Calculated properties

We ran PBE0-D3(BJ) on gaseous PtCl2(PMe3)2 and found that its r(Pt-Cl) between the central atom and the ligand is 2.309 Å, its r(Pt-P) between the central atom and the ligand is 2.292 Å, its central Pt atomic charge from intrinsic atomic orbitals is 0.33 e and its Bader charge of the central Pt atom is 0.21 e. When the gas-phase dissociation SnCl3(OPh) → SnCl2(OPh) + Cl is calculated with PBE0-D3(BJ)//ωB97X-D3(BJ) (remark: not checked against measurements), the BDE at 0 K is 3.27 eV. When a Zn_i center in titanium disilicide in Fddd, No. 70 is calculated with PBEsol on r2SCAN geometries (remark: not checked against measurements), the impurity formation energy of Zn with μ_Zn = E_bulk(Zn) is 2.85 eV. We ran DFT-r2SCAN on La2InGe2 in P4/mbm and found that its lattice parameter a is 7.718 Å and its unit-cell parameter c is 4.453 Å. We ran rev-vdW-DF2//r2SCAN+rVV10 on the reaction SiH3CH3(g) → SiH2CH3* + H* (dissociative adsorption) at the two atoms of one dimer (bare Si and bare Si) on clean Si(001)-2×1, with one Ga atom just under the site (2.36 nm² cell) (remark: not checked against measurements) and found that its adsorption energy before reaction (negative if bound) is -0.54 eV and its reaction energy from separated reactants to product is -2.07 eV. We ran ωB97X-D3(BJ) on gaseous GeMeI3⁺ (doublet, rearranged, cation of: triiodo(methyl)germane) and found that its Hirshfeld atomic charge of Ge is 0.34 e, its least positive iodine partial atomic charge (Hirshfeld) is 0.10 e, its most positive Hirshfeld charge on a single I atom is 0.24 e, its Hirshfeld spin density on Ge is 0.01, its minimum stockholder (Hirshfeld) spin population at an individual I atom is -0.01 and its highest Hirshfeld atomic spin density on any I atom is 0.50. We ran DFT-HSE06 on a Cl_O center in monoclinic zirconia in P21/c, No. 14 (charge +2, spin 1/2, on the O site with 3 Zr at a mean 2.09 Å, about C1 symmetry, nucleus: Cl with 2 O at 2.40 to 2.60 Å and 4 Zr at 2.45 to 2.95 Å, part of the defect, 2.4 Å from the atom with the most spin) (remark: this charge is never the stable one; the isotropic part lacks core polarization; in a test radical the isotropic part was over 25% off the all-electron value) and found that its smallest-magnitude principal component of A(³⁵Cl) is 16.3 MHz, its ³⁵Cl HFC tensor principal component (intermediate in magnitude) is 16.5 MHz and its ³⁵Cl principal hyperfine coupling constant of largest magnitude is 114 MHz. When a Ga atom (neighbours O at 1.85, 1.85, 1.88 and 1.90 Å; nearest metal Ga at 3.00 Å; 2.34 Å from the defect) at an O vacancy holding one H (charge 0; as H on metal; the missing O was bonded to 1 In and 3 Ga; nearest metals Ga at 1.9 Å, Ga at 2.1 Å, In at 2.3 Å, Ga at 2.3 Å and In at 3.5 Å) in amorphous ternary oxide containing indium and gallium in a mole ratio of 1 to 5 is calculated with HSE06 on r2SCAN geometries (remark: a learned potential made the glass; it may ionize in a larger cell; this form is never the stable one in HSE06), the integrated s spin density within the atom's PAW sphere is 0.004 electrons, the atomic p spin population (PAW sphere) is 0.006 electrons and the net spin of d character in the atom's projector augmented-wave sphere is 0.003 electrons. When NiF2 adsorbed on NiSi(111) exposing both Ni and Si atoms is calculated with RPBE//rev-vdW-DF2 (remark: the same calculation in rev-vdW-DF2 missed its lab check on binding energies; some starts fell apart, so it may be short-lived), the harmonic free energy of adsorption at 10 Pa and 200 °C is -2.13 eV, the harmonic free energy of adsorption at 10 Pa and 300 °C is -1.87 eV and the harmonic free energy of adsorption at 10 Pa and 400 °C is -1.61 eV. When near-interfacial V_O in an amorphous Al2O3/InGaZn4O7 bilayer, both layers amorphous (z = 0.1 Å into amorphous Al2O3, with z = 0 at interface 1) is calculated with DFT-HSE06 (remark: one site in one model; shallow levels aren't counted; a nearby site is lower; a lower state of another sort isn't counted; a lower structure may be missing), the thermodynamically stable charge state for all Fermi levels in the gap of amorphous InGaZn4O7 is 2 e. When polar Pca2₁ orthorhombic HfO2 (single-domain (101) epitaxial film at -1% in-plane biaxial strain, 1 ∥ long axis, 3 ∥ polarization defined relative to the fluorite phase) is calculated with r2SCAN+rVV10 (remark: not checked against measurements), the elastic constant C11 is 436 GPa, the elastic constant C22 is 418 GPa, the elastic constant C33 is 410 GPa, the elastic constant C23 is 139 GPa, the elastic constant C13 is 130 GPa and the elastic constant C12 is 176 GPa. When zinc-doped wurtzite BeO (41.7% of cation sites) (cell and ions relaxed to zero stress, one Be28Zn20O48 SQS cell, single ferroelectric domain) is calculated with r2SCAN+rVV10 (remark: not checked against measurements; uncertain, as one strain is very soft), the d33 is 4.0 pm/V, the d31 is -2.1 pm/V and the d15 is -3.2 pm/V. We ran DFT-HSE06 on Sn on As's site in monoclinic As2Se3 in P21/c (on the 4e site with 3 Se neighbours at a mean 2.42 Å) (remark: a charge may not be stable; not checked against measurements) and found that its zero-phonon line energy E_ZPL for capture of an electron by the defect with charge 0 is 1.21 eV, its relaxation energy for electron capture in charge state 0 is 0.41 eV, its average phonon energy ⟨ħω⟩ for electron trapping at a defect of charge 0 is 17 meV, its lower limit of the Huang-Rhys parameter for electron capture at q = 0 is 24.3, its classical electron capture barrier for charge state 0 is 0.39 eV and its peak photon energy emitted if electron capture by the 0 charge state is radiative is 0.80 eV. When the reaction TaF5* → TaF4* + F* on N-terminated ε-TaN(10-11) is calculated with harmonic transition-state theory on r2SCAN+rVV10//rev-vdW-DF2 (remark: the same calculation in rev-vdW-DF2 missed its lab check on barriers; no saddle was found on the path), the decadic logarithm of the forward rate coefficient in s⁻¹ at 200 °C is 12.1, the decadic logarithm of the forward rate coefficient in s⁻¹ at 300 °C is 12.4, the decadic logarithm of the forward rate coefficient in s⁻¹ at 400 °C is 12.7, the log10(k_rev/s⁻¹) at 300 °C, per site at unit coverages is 2.8 and the log10 of the reactive sticking coefficient at 300 °C is 0.0. We ran r2SCAN+rVV10 on the reaction O-H* + Ti(NMe2)4 → O-Ti(NMe2)3* + HNMe2 (first ligand exchange) on amorphous Ta2O5 surface bearing 4.7 OH groups per nm² (slab model with a 1.27 nm² lateral cell) (remark: one patch of a glass that a learned potential made) and found that its zero-point energy correction to the adsorption energy before reaction is 0.01 eV and its ZPE(separated products) − ZPE(separated reactants) is 0.05 eV. We ran RPBE on intermetallic Pd2Al3 in P-3m1, No. 164 (D513 structure, in tension along [0001], other stresses relaxed) and found that its σ_true (tension, ε = 15%) is 13.1 GPa, its σ_true (tension, ε = 16.1%) is 13.2 GPa, its σ_true (tension, ε = 17.5%) is 13.1 GPa and its σ_true (tension, ε = 20%) is 12.5 GPa. We ran DFT-r2SCAN on antipolar orthorhombic Hf0.5Zr0.5O2 (Pbca) with 6.25 cat.% Gd, 6.25 cat.% Ga and charge-compensating oxygen vacancies (3.12% of O sites) (no applied stress, one SQS realization with cell contents Hf14Zr14Gd2Ga2O62) (remark: not checked against measurements) and found that its shortest pseudocubic lattice parameter is 5.049 Å, its intermediate edge length of the pseudocubic cell is 5.111 Å and its maximum pseudocubic lattice parameter is 5.248 Å. When the gas-phase reaction Si2H6 → SiH3 + SiH3 is calculated with a collision-limit estimate on ωB97M-V//PBE0-D3(BJ) (remark: not checked against measurements), the log10 of an upper bound on the high-pressure rate constant in s⁻¹ at 200 °C is -17.7, the log10 of an upper bound on the high-pressure rate constant in s⁻¹ at 300 °C is -11.5 and the log10 of an upper bound on the high-pressure rate constant in s⁻¹ at 400 °C is -7.2. When the elementary step AlH3Br* + * → AlH2Br* + H* on Mo(110) is calculated with rev-vdW-DF2 (remark: this method puts whole depositions too far uphill; a bond is so stretched that an adsorbate may be little more than its pieces), the surface reaction energy ΔE, each adsorbate in its own cell is -0.13 eV. When an N atom (in C5H9N2, which has no bond to the surface; bonded to 3 C; one of 2 alike) of reacted 1,3-dimethylimidazol-2-ylidene (turned into C5H9N2 (with H from the slab, with no bond to the surface)) on Si(100)-(2×1) with every dimer capped by one OH and one H, the OH groups aligned on one side of the row (surface coverage 0.85 nm⁻²) is calculated with r2SCAN ΔSCF on r2SCAN+rVV10 geometries (remark: not checked against measurements; other products may be lower), the initial-state part of the N 1s shift (relative to N bonded to 3 C in gaseous IMe) is 2.30 eV. When H_i-V_C in 4H-silicon carbide (4H polytype, +3 charge state, C site with 4 Si neighbors at 1.89 Å) is calculated with DFT-r2SCAN (remark: such values missed their lab check), the C 1s binding energy shift relative to defect-free bulk in the initial-state approximation (single atom 2.9 Å from the defect centre) is 1.29 eV, the carbon 1s initial-state chemical shift in binding energy, referenced to the perfect lattice and averaged over the 2 atoms in the lower-valued of 2 distinct sets lying 3.0 Å from the centre of the defect is 1.35 eV, the initial-state C 1s core-level shift (CLS, binding-energy scale) from pristine bulk for one atom in the shell 3.0 Å from the defect center, higher in value of the shell's 2 site classes is 1.46 eV, the C 1s ΔBE (initial state, defective minus perfect crystal, 3-atom average at 3.1 Å from the defect center) is 1.47 eV, the C 1s binding energy shift from the defect-free crystal in the initial-state approximation, for one atom 3.2 Å from the defect centre (lower value of 2 site types at this distance) is 1.45 eV and the mean C 1s BE shift vs. defect-free bulk in the initial-state approximation (2 atoms 3.2 Å from the defect centre, higher-valued of 2 groups at this distance) is 1.53 eV. When a freestanding anatase (I41/amd) TiO2 (112) slab with 6 cation layers (bare surfaces) is calculated with r2SCAN on r2SCAN+rVV10 geometries (remark: not checked against measurements; these methods wrongly put other TiO2 phases below rutile), the energy relative to bulk rutile (P42/mnm) is 257.5 meV per cation and the relative energy of the corresponding bulk phase (bulk rutile, P42/mnm, taken as zero) is -42.5 meV per cation. We ran HSE06 on r2SCAN+rVV10 geometries on Hf0.5Zr0.5O2:Ca (Pca2₁, 3.12% cation-site substitution, 1.56% of O sites vacant for charge balance) ((001) thin film under +3% biaxial strain, one quasirandom Zr16Hf15CaO63 supercell) (remark: not checked against measurements) and found that its calculated band-gap energy (counting any defect levels) is 5.0 eV. When the aqueous cleavage of the Al-O bond of Al(OH)2(H2O)-OSi(OH)3 (a cluster model of a silicate of Al) by acid hydrolysis with H3O⁺ (hydrolysis reaction, 3 additional explicit waters, etchant concentration 1 mol/L) is calculated with ωB97M-V/SMD//B3LYP-D4 (remark: this method missed its lab check; includes the metal's uptake of water; the metal may hold too few waters; forms with a further bridge, which can be much lower, were left out), the Gibbs free energy of the reactant complex relative to the separated reactants at 25 °C is -17.7 kJ mol⁻¹, the Gibbs energy of the activated complex for aluminum–oxygen bond rupture minus that of the isolated reactants at 25 °C is 23.0 kJ mol⁻¹ and the ΔG of the product complex vs. separated reactants (25 °C) is 9.0 kJ mol⁻¹.